First-principles data

GLLB-SC predicts that Sr2MgWO6 (I4/m) (-2.4% biaxial strain in the (001) plane) (remark: doubtful) has a hole effective mass (harmonic mean over directions) of 2.746 m0.
PBEsol gives ordered Ga0.75Al0.25P (P3m1) (+2% uniaxial strain along [0001], other dimensions held) a hole effective mass (harmonic mean over directions) of 0.272 m0, an energy difference ΔE with respect to the unstrained lattice of 4.327 meV/atom and a σ_uniaxial (tensile > 0) of 3.546 GPa.